DFT results

r²SCAN predicts that CsBe₄P₃ (P4/mmm, no. 123) has a directional harmonic mean hole mass ⟨1/m_h*⟩⁻¹ of 0.331 m₀.
GGA-PBEsol predicts that CsNa2BiSe4 (I-42m) (remark: doubtful) has a directional harmonic mean hole mass ⟨1/m_h*⟩⁻¹ of 2.023 m₀.
MS0 gives LiBSe₂ (I4̄2d, no. 122) (under uniaxial strain of -1.5% in the [001] direction, other dimensions fixed) a directional harmonic mean hole mass ⟨1/m_h*⟩⁻¹ of 0.410 m₀, a median optical transition energy E_med of 6.791 eV, a strain energy per atom of 1.174 meV atom⁻¹ and a uniaxial normal stress (compression negative) of -1.226 GPa.
r²SCAN gives HgZn₃SSe₃ (Cm, no. 8) a directional harmonic mean hole mass ⟨1/m_h*⟩⁻¹ of 0.262 m₀.
r²SCAN predicts that GaAl₄N₂P₃ (I4̄m2, no. 119) (remark: doubtful: the gap is so narrow that the bands may be inverted) has a directional harmonic mean hole mass ⟨1/m_h*⟩⁻¹ of 0.320 m₀.
GGA-PBEsol gives Mg₄CdZnS₆ (P2/m, no. 10) (pressurized to 4 GPa) a directional harmonic mean hole mass ⟨1/m_h*⟩⁻¹ of 0.708 m₀.
GLLB-SC predicts that Zn₃SeTe₂ (C222, no. 21) (biaxial ε_∥ = -1.5%, (001) plane) has a directional harmonic mean hole mass ⟨1/m_h*⟩⁻¹ of 0.326 m₀.
r2SCAN+D3(BJ) predicts that Hf₃TiS₈ (R3̄m, no. 166) has a directional harmonic mean hole mass ⟨1/m_h*⟩⁻¹ of 0.727 m₀, a shear modulus (VRH average) of 21.48 GPa, a Hill-averaged Young's modulus of 54.55 GPa, an elastic tensor component C11 of 151.7 GPa and an elastic tensor component C12 of 29.50 GPa.
rev-vdW-DF2 gives Mg₂CdI₆ (C2/m, no. 12) (pressurized to 8 GPa) a directional harmonic mean hole mass ⟨1/m_h*⟩⁻¹ of 0.688 m₀.
r2SCAN+D3(BJ) predicts that CsCuC2 (P4/mmm) (remark: doubtful) has a directional harmonic mean hole mass ⟨1/m_h*⟩⁻¹ of 0.947 m₀.
GGA-PBEsol gives In3Ga4P4As3 (R3m) (-4.5% biaxial strain in the (0001) plane, other dimensions held) (remark: doubtful: the gap is so narrow that the bands may be inverted) a directional harmonic mean hole mass ⟨1/m_h*⟩⁻¹ of 0.163 m₀.
optB86b-vdW predicts that C₁₈H₁₆N₄O₂ (P1̄, no. 2) (pressurized to 4 GPa) (remark: doubtful) has a directional harmonic mean hole mass ⟨1/m_h*⟩⁻¹ of 3.205 m₀.
HSE predicts that LaAuO₂ (Pnnm, no. 58) ((010) biaxial strain, ε_∥ = +1.5%, ε_⊥ = 0) (remark: doubtful) has a directional harmonic mean hole mass ⟨1/m_h*⟩⁻¹ of 0.732 m₀.
vdW-DF-cx predicts that anti-Ruddlesden–Popper Ca4As2O (I4/mmm) (-0.75% biaxial strain in the (100) plane) has a directional harmonic mean hole mass ⟨1/m_h*⟩⁻¹ of 0.354 m₀.
EV93 gives Lu₃Ta₂N₅O₂ (I4/mmm, no. 139) (remark: doubtful) a directional harmonic mean hole mass ⟨1/m_h*⟩⁻¹ of 0.891 m₀.
r2SCAN+SOC gives KYbBr₃ (Pm3̄m, no. 221) (remark: 4f levels left out) a directional harmonic mean hole mass ⟨1/m_h*⟩⁻¹ of 1.396 m₀.
GGA-PBEsol predicts that RbTiPO₅ (Pna2₁, no. 33) (remark: doubtful) has a directional harmonic mean hole mass ⟨1/m_h*⟩⁻¹ of 2.136 m₀.
N12 gives C₇H₅NO₅ (P1̄, no. 2) (biaxial ε_∥ = +1.5%, (001) plane) a directional harmonic mean hole mass ⟨1/m_h*⟩⁻¹ of 5.696 m₀.
MN15-L gives Y2Se3 (P-3m1) a directional harmonic mean hole mass ⟨1/m_h*⟩⁻¹ of 0.329 m₀ and a median optical transition energy E_med of 5.171 eV.
HSE06+D3(BJ) predicts that C₁₀H₂₄Cu₂N₄O₈ (P1̄, no. 2) (pressurized to 8 GPa) (remark: not the ground state; doubtful) has a directional harmonic mean hole mass ⟨1/m_h*⟩⁻¹ of 1.874 m₀.
r²SCAN gives YAgSe₂ (C2/m, no. 12) a directional harmonic mean hole mass ⟨1/m_h*⟩⁻¹ of 0.396 m₀.
GGA-PBEsol gives CsY2Br7 (Cmmm) (remark: doubtful) a directional harmonic mean hole mass ⟨1/m_h*⟩⁻¹ of 0.775 m₀.
r²SCAN predicts that Sn₃GeSi₁₀ (R3m, no. 160) (remark: doubtful: the gap is so narrow that the bands may be inverted) has a directional harmonic mean hole mass ⟨1/m_h*⟩⁻¹ of 0.178 m₀.
GGA-PBEsol predicts that Sc2Zr2O7 (Fd-3m) (remark: doubtful) has a directional harmonic mean hole mass ⟨1/m_h*⟩⁻¹ of 1.100 m₀.